We ran PET-MAD-S 1.6+D3(BJ) (machine-learned potential) on ZrHf₃SSe₇ (Cm) and found that its bulk modulus is 32 GPa.

We ran PBE on CdInAlO4 (R3m) and found that its bulk modulus is 151 GPa.

We ran PBEsol on Zn₄MgS₄O (Imm2) and found that its bulk modulus is 82 GPa.

When TaNbC2 (P-6m2) is calculated with SevenNet-l3i5 (machine-learned potential), the bulk modulus is 296 GPa.